When Cl atom elimination from BiCl₃ upon gas-phase electron capture to leave the BiCl₂⁻ anion is calculated with r2SCAN-D4//ωB97X-D3(BJ) (remark: not checked against measurements), the thermochemical threshold energy at 0 K is 0.73 eV. When O atom elimination from CHF₂O upon gas-phase electron capture to leave the CHF₂⁻ anion (parent molecule: difluoromethoxy radical) is calculated with ωB97M-V//ωB97X-D3(BJ) (remark: not checked against measurements), the thermochemical threshold energy at 0 K is 3.58 eV. When O atom elimination from Nb(O)H₂ upon gas-phase electron capture to leave the NbH₂⁻ anion is calculated with CCSD(T)//ωB97X-D3(BJ) (remark: not checked against measurements; some of this molecule's thresholds have a large triples correction), the thermochemical threshold energy at 0 K is 6.96 eV. When the gas-phase dissociative electron attachment e⁻ + ZrCl3(NHMe) → ZrCl2(NHMe)⁻ + Cl is calculated with CCSD(T)//ωB97X-D3(BJ) (remark: not checked against measurements), the thermochemical threshold energy at 0 K is 4.01 eV. We ran CCSD(T)//ωB97X-D3(BJ) on the gas-phase dissociative electron attachment e⁻ + HfCp(NH2) → HfCp + NH2⁻ (remark: not checked against measurements; spin-contaminated) and found that its thermochemical threshold energy at 0 K is 3.66 eV. We ran ωB97M-V//ωB97X-D3(BJ) on the gas-phase dissociative ionization e⁻ + SeO2F2 → SeO2F + F⁺ + 2 e⁻ (remark: not checked against measurements) and found that its thermochemical threshold energy at 0 K is 20.78 eV. We ran ωB97M-V//ωB97X-D3(BJ) on the gas-phase dissociative ionization e⁻ + Se(CF3) → Se⁺ + CF3 + 2 e⁻ (remark: not checked against measurements) and found that its thermochemical threshold energy at 0 K is 12.39 eV. When the SbH(SiH₃) + H⁻ channel of DEA to gaseous SbH₂(SiH₃) is calculated with r2SCAN-D4//ωB97X-D3(BJ) (remark: not checked against measurements), the thermochemical threshold energy at 0 K is 2.02 eV. We ran B2GP-PLYP-D3(BJ)//ωB97X-D3(BJ) on the gas-phase dissociative ionization e⁻ + MoCp2 → MoCp⁺ + Cp + 2 e⁻ (remark: not checked against measurements) and found that its thermochemical threshold energy at 0 K is 11.33 eV. We ran PBE0-D3(BJ)//ωB97X-D3(BJ) on the gas-phase dissociative ionization e⁻ + Rh(EtCp)(C2H4)2 → Rh(EtCp)(C2H4) + C2H4⁺ + 2 e⁻ (remark: not checked against measurements) and found that its thermochemical threshold energy at 0 K is 11.92 eV. We ran r2SCAN-D4//ωB97X-D3(BJ) on the electron-induced dipolar dissociation of gaseous Sb(OH)₂ into Sb(OH)⁺ and OH⁻ (remark: not checked against measurements) and found that its thermochemical threshold energy at 0 K is 9.79 eV. When the gas-phase dissociative electron attachment e⁻ + NHiPr → iPr⁻ + NH (parent molecule: isopropylaminyl radical) is calculated with r2SCAN-D4//ωB97X-D3(BJ) (remark: not checked against measurements), the thermochemical threshold energy at 0 K is 3.57 eV.